Simulation summary

DFT (r2SCAN) run on orthorhombic ZrVCo [#74] (remark: doubtful: the cell and its end members may not have kept one structure) finished: ΔE_mix vs. I4/mcm V2Co and I4/mcm Zr2Co = -69.79 meV/atom
hybrid DFT (HSE06) run on orthorhombic ZrV3Co2 [#42] (remark: doubtful: the cell and its end members may not have kept one structure) finished: ΔE_mix vs. I4/mcm V2Co and I4/mcm Zr2Co = 45.80 meV/atom